Simulation summary

Al2Ca (Fd-3m), hop of a host Ca atom into an adjacent Ca vacancy, 3.46 Å jump with fractional vector 0.25, 0.25, 0.25 by r2SCAN + a wind-force scattering model (remark: this method missed its lab check) => electron-wind parameter K = ρZ_wind for I ∥ jump vector, counted negative when the wind drives the atom along the electron flow -40 micro-ohm cm
IrSi (Pnma), jump of one host Si atom into a neighboring Si vacancy, 2.71 Å jump with fractional vector -0.36, -0.5, -0.13 by PBEsol + a wind-force scattering model (remark: the same calculation in r2SCAN missed its lab check; the crystal distorts easily, so it may depend on the cell; may depend on the cell's size; its sign is often wrong in transition metals) => electron-wind parameter K = ρZ_wind for I ∥ jump vector, counted negative when the wind drives the atom along the electron flow 325 micro-ohm cm
Ta (Im-3m), jump of one solute Ti atom into a neighboring Ta vacancy, 2.86 Å jump with fractional vector 0.5, 0.5, 0.5 by r2SCAN + a wind-force scattering model (remark: this method missed its lab check; its sign is often wrong in transition metals) => electron-wind parameter K = ρZ_wind for I ∥ jump vector, counted negative when the wind drives the atom along the electron flow 55 micro-ohm cm
rhodium silicide (Pnma), hop of a host Rh atom into an adjacent Rh vacancy, 2.84 Å jump with fractional vector -0.5, 0, -0.1 by PBEsol + a wind-force scattering model (remark: the same calculation in r2SCAN missed its lab check; may be far off, as the crystal has few carriers; the calculated sign isn't robust; its sign is often wrong in transition metals) => electron-wind parameter K = ρZ_wind for I ∥ jump vector, counted negative when the wind drives the atom along the electron flow -13 micro-ohm cm
ruthenium monosilicide (Pm-3m), hop of a host Ru atom into an adjacent Ru vacancy, 2.91 Å jump with fractional vector 1, 0, 0 by r2SCAN + a wind-force scattering model (remark: this method missed its lab check; its sign is often wrong in transition metals) => electron-wind parameter K = ρZ_wind for I ∥ jump vector, counted negative when the wind drives the atom along the electron flow -412 micro-ohm cm
Al3Os2 (I4/mmm), hop of a host Al atom into an adjacent Al vacancy, 2.78 Å jump with fractional vector 0, 0, 0.2, from the 2a Al site to the 4e Al site by LAK + a wind-force scattering model (remark: the same calculation in r2SCAN missed its lab check; its sign is often wrong in transition metals) => electron-wind parameter K = ρZ_wind for I ∥ jump vector, counted negative when the wind drives the atom along the electron flow -137 micro-ohm cm
titanium monosilicide (Pnma), hop of a host Ti atom into an adjacent Ti vacancy, 3.23 Å jump with fractional vector 0.15, 0.5, 0.5 by r2SCAN + a wind-force scattering model (remark: this method missed its lab check; may be far off, as the crystal has few carriers; its sign is often wrong in transition metals) => electron-wind parameter K = ρZ_wind for I ∥ jump vector, counted negative when the wind drives the atom along the electron flow -134 micro-ohm cm, electron-wind coefficient K = Z*_wind ρ for current along b (negative for a push along the electron flow) -147 micro-ohm cm, wind effective valence multiplied by resistivity, K, for current flow parallel to c (negative sign for a wind force along the electron flow) -85 micro-ohm cm
ZrSi2 (Cmcm), jump of one host Zr atom into a neighboring Zr vacancy, 3.69 Å jump with fractional vector -1, 0, 0 by PBEsol + a wind-force scattering model (remark: the same calculation in r2SCAN missed its lab check; its sign is often wrong in transition metals) => electron-wind parameter K = ρZ_wind for I ∥ jump vector, counted negative when the wind drives the atom along the electron flow -239 micro-ohm cm
gold (Fm-3m), impurity-diffusion jump of one magnesium atom into a neighboring gold vacancy, 2.92 Å jump with fractional vector 0, 0.5, 0.5 by PBEsol + a wind-force scattering model (remark: the same calculation in r2SCAN missed its lab check; the calculated sign isn't robust) => electron-wind parameter K = ρZ_wind for I ∥ jump vector, counted negative when the wind drives the atom along the electron flow 0.000 micro-ohm cm
Al5W (P6322), hop of a host Al atom into an adjacent Al vacancy, 2.79 Å jump with fractional vector 0.33, 0.66, 0, from the 6g Al site to an equivalent one by RPBE + a wind-force scattering model (remark: the same calculation in r2SCAN missed its lab check; the scattering model may not suit this case; its sign is often wrong in transition metals) => electron-wind parameter K = ρZ_wind for I ∥ jump vector, counted negative when the wind drives the atom along the electron flow -31 micro-ohm cm
silver (Fm-3m), impurity-diffusion jump of one tantalum atom into a neighboring silver vacancy, 2.9 Å jump with fractional vector 0, 0.5, 0.5 by r2SCAN + a wind-force scattering model (remark: this method missed its lab check; not relaxed in its magnetic state) => electron-wind parameter K = ρZ_wind for I ∥ jump vector, counted negative when the wind drives the atom along the electron flow -857 micro-ohm cm
ditantalum silicide (I4/mcm), hop of a host Ta atom into an adjacent Ta vacancy, 3.26 Å jump with fractional vector 0.5, 0.17, 0 by r2SCAN + a wind-force scattering model (remark: this method missed its lab check; its sign is often wrong in transition metals) => electron-wind parameter K = ρZ_wind for I ∥ jump vector, counted negative when the wind drives the atom along the electron flow -56 micro-ohm cm
calcium disilicide (R-3m), hop of a host Si atom into an adjacent Si vacancy, 3.87 Å jump with fractional vector 0, 1, 0, from the 6c Si site whose nearest neighbor is Si at 2.38 Å to an equivalent one by RPBE + a wind-force scattering model (remark: the same calculation in r2SCAN missed its lab check; may be far off, as the crystal has few carriers; may depend on the cell's size; the calculated sign isn't robust) => electron-wind parameter K = ρZ_wind for I ∥ jump vector, counted negative when the wind drives the atom along the electron flow -119 micro-ohm cm
Al3Pd2 (P-3m1), hop of a host Pd atom into an adjacent Pd vacancy, 2.93 Å jump with fractional vector 0.33, 0.67, -0.31 by LAK + a wind-force scattering model (remark: the same calculation in r2SCAN missed its lab check; its sign is often wrong in transition metals) => electron-wind parameter K = ρZ_wind for I ∥ jump vector, counted negative when the wind drives the atom along the electron flow -285 micro-ohm cm
tungsten (Im-3m), impurity-diffusion jump of one germanium atom into a neighboring tungsten vacancy, 2.74 Å jump with fractional vector 0.5, 0.5, 0.5 by r2SCAN + a wind-force scattering model (remark: this method missed its lab check; its sign is often wrong in transition metals) => electron-wind parameter K = ρZ_wind for I ∥ jump vector, counted negative when the wind drives the atom along the electron flow 44 micro-ohm cm
Rh (Fm-3m), jump of one solute Mo atom into a neighboring Rh vacancy, 2.69 Å jump with fractional vector 0, 0.5, 0.5 by LAK + a wind-force scattering model (remark: the same calculation in r2SCAN missed its lab check; its sign is often wrong in transition metals) => electron-wind parameter K = ρZ_wind for I ∥ jump vector, counted negative when the wind drives the atom along the electron flow 128 micro-ohm cm
dihafnium silicide (I4/mcm), hop of a host Hf atom into an adjacent Hf vacancy, 3.3 Å jump with fractional vector -0.31, 0, -0.5 by LAK + a wind-force scattering model (remark: the same calculation in r2SCAN missed its lab check; its sign is often wrong in transition metals) => electron-wind parameter K = ρZ_wind for I ∥ jump vector, counted negative when the wind drives the atom along the electron flow -96 micro-ohm cm
titanium disilicide (Fddd), hop of a host Ti atom into an adjacent Ti vacancy, 3.19 Å jump with fractional vector 0.25, 0.25, -0.25, with a the shortest axis and c the longest by RPBE + a wind-force scattering model (remark: the same calculation in r2SCAN missed its lab check; its sign is often wrong in transition metals) => electron-wind parameter K = ρZ_wind for I ∥ jump vector, counted negative when the wind drives the atom along the electron flow -400 micro-ohm cm
AlAu (P21/m), hop of a host Al atom into an adjacent Al vacancy, 2.94 Å jump with fractional vector -0.11, -0.5, 0.36, from the 2e Al site whose nearest neighbor is Au at 2.59 Å to an equivalent one, cell with β = 92° by PBEsol + a wind-force scattering model (remark: the same calculation in r2SCAN missed its lab check) => electron-wind parameter K = ρZ_wind for I ∥ jump vector, counted negative when the wind drives the atom along the electron flow -55 micro-ohm cm
ruthenium (P63/mmc), impurity-diffusion jump of one germanium atom into a neighboring ruthenium vacancy, 2.7 Å jump with fractional vector 1, 1, 0 by r2SCAN + a wind-force scattering model (remark: this method missed its lab check; its sign is often wrong in transition metals) => electron-wind parameter K = ρZ_wind for I ∥ jump vector, counted negative when the wind drives the atom along the electron flow 86 micro-ohm cm
molybdenum (Im-3m), impurity-diffusion jump of one zinc atom into a neighboring molybdenum vacancy, 2.73 Å jump with fractional vector 0.5, 0.5, 0.5 by LAK + a wind-force scattering model (remark: the same calculation in r2SCAN missed its lab check; the calculated sign isn't robust; its sign is often wrong in transition metals) => electron-wind parameter K = ρZ_wind for I ∥ jump vector, counted negative when the wind drives the atom along the electron flow 6 micro-ohm cm
palladium monosilicide (Pnma), hop of a host Pd atom into an adjacent Pd vacancy, 2.91 Å jump with fractional vector -0.01, -0.5, -0.38 by RPBE + a wind-force scattering model (remark: the same calculation in r2SCAN missed its lab check; its sign is often wrong in transition metals) => electron-wind parameter K = ρZ_wind for I ∥ jump vector, counted negative when the wind drives the atom along the electron flow -250 micro-ohm cm
hafnium monosilicide (Pnma), hop of a host Hf atom into an adjacent Hf vacancy, 3.33 Å jump with fractional vector -0.35, 0.5, 0.25 by r2SCAN + a wind-force scattering model (remark: this method missed its lab check; its sign is often wrong in transition metals) => electron-wind parameter K = ρZ_wind for I ∥ jump vector, counted negative when the wind drives the atom along the electron flow -87 micro-ohm cm, electron-wind coefficient K = Z*_wind ρ for current along a (negative for a push along the electron flow) -73 micro-ohm cm, electron-wind coefficient K = Z*_wind ρ for current along b (negative for a push along the electron flow) -115 micro-ohm cm
trimolybdenum silicide (Pm-3n), hop of a host Si atom into an adjacent Si vacancy, 4.23 Å jump with fractional vector 0.5, 0.5, 0.5 by RPBE + a wind-force scattering model (remark: the same calculation in r2SCAN missed its lab check; the scattering model may not suit this case; its sign is often wrong in transition metals) => electron-wind parameter K = ρZ_wind for I ∥ jump vector, counted negative when the wind drives the atom along the electron flow 108 micro-ohm cm
calcium monosilicide (Cmcm), hop of a host Si atom into an adjacent Si vacancy, 3.9 Å jump with fractional vector 0, 0, -1 by PBEsol + a wind-force scattering model (remark: the same calculation in r2SCAN missed its lab check) => electron-wind parameter K = ρZ_wind for I ∥ jump vector, counted negative when the wind drives the atom along the electron flow -310 micro-ohm cm
Al3Ir (P63/mmc), hop of a host Al atom into an adjacent Al vacancy, 2.76 Å jump with fractional vector 0.33, 0.67, -0.16, from the 4f Al site to an equivalent one by LAK + a wind-force scattering model (remark: the same calculation in r2SCAN missed its lab check; the lattice has imaginary phonons in one or more functionals; the scattering model may not suit this case; its sign is often wrong in transition metals) => electron-wind parameter K = ρZ_wind for I ∥ jump vector, counted negative when the wind drives the atom along the electron flow 184 micro-ohm cm
Al3Ta (I4/mmm), jump of one host Al atom into a neighboring Al vacancy, 2.86 Å jump with fractional vector 0, -0.5, 0.25, from the 2b Al site to the 4d Al site, D022 structure by RPBE + a wind-force scattering model (remark: the same calculation in r2SCAN missed its lab check; may be far off, as the crystal has few carriers; the calculated sign isn't robust; its sign is often wrong in transition metals) => electron-wind parameter K = ρZ_wind for I ∥ jump vector, counted negative when the wind drives the atom along the electron flow -22 micro-ohm cm
Al3Y (P63/mmc), hop of a host Al atom into an adjacent Al vacancy, 3.56 Å jump with fractional vector 0.57, 0.57, 0 by RPBE + a wind-force scattering model (remark: the same calculation in r2SCAN missed its lab check; its sign is often wrong in transition metals) => electron-wind parameter K = ρZ_wind for I ∥ jump vector, counted negative when the wind drives the atom along the electron flow -203 micro-ohm cm
AlCu (C2/m), hop of a host Al atom into an adjacent Al vacancy, 2.85 Å jump with fractional vector 0.19, -0.5, 0.08, from the 4i Al site whose nearest neighbor is Cu at 2.43 Å to an equivalent one, cell with β = 125° by LAK + a wind-force scattering model (remark: the same calculation in r2SCAN missed its lab check) => electron-wind parameter K = ρZ_wind for I ∥ jump vector, counted negative when the wind drives the atom along the electron flow -95 micro-ohm cm
copper (Fm-3m), impurity-diffusion jump of one ruthenium atom into a neighboring copper vacancy, 2.53 Å jump with fractional vector 0, 0.5, 0.5 by RPBE + a wind-force scattering model (remark: the same calculation in r2SCAN missed its lab check; not relaxed in its magnetic state) => electron-wind parameter K = ρZ_wind for I ∥ jump vector, counted negative when the wind drives the atom along the electron flow -731 micro-ohm cm
aluminum (Fm-3m), impurity-diffusion jump of one iron atom into a neighboring aluminum vacancy, 2.83 Å jump with fractional vector 0, 0.5, 0.5 by r2SCAN + a wind-force scattering model (remark: this method missed its lab check; the functionals differ widely) => electron-wind parameter K = ρZ_wind for I ∥ jump vector, counted negative when the wind drives the atom along the electron flow -489 micro-ohm cm
Ru2Si (Pnma), jump of one host Ru atom into a neighboring Ru vacancy, 2.75 Å jump with fractional vector -0.35, 0, 0.28, from the 4c Ru site whose nearest neighbor is Si at 2.45 Å to the 4c Ru site whose nearest neighbor is Si at 2.44 Å by LAK + a wind-force scattering model (remark: the same calculation in r2SCAN missed its lab check; may depend on the cell's size; its sign is often wrong in transition metals) => electron-wind parameter K = ρZ_wind for I ∥ jump vector, counted negative when the wind drives the atom along the electron flow -110 micro-ohm cm